{"formula": "a-InGaZnO4 obtained at a quenching rate of 270 K ps⁻¹", "case": "Zn atom (neighbours O at 1.89, 2.01, 2.01 and 2.14 Å; nearest metal Zn at 2.72 Å; 2.88 Å from the defect) at interstitial H (charge +1; as a hydroxyl; nearest metals In at 2.6 Å, In at 2.7 Å, In at 2.8 Å, Ga at 2.8 Å and Zn at 2.9 Å)", "xc": "LAK ΔSCF on r2SCAN geometries", "remark": "not checked against measurements; a learned potential made the glass; includes a lasting rearrangement of the glass; without the cell's charged background, about 0.2 eV higher per unit of positive charge", "core-level Zn 2p binding-energy shift (relative to its element's mean in the defect-free film) [eV]": 0.34}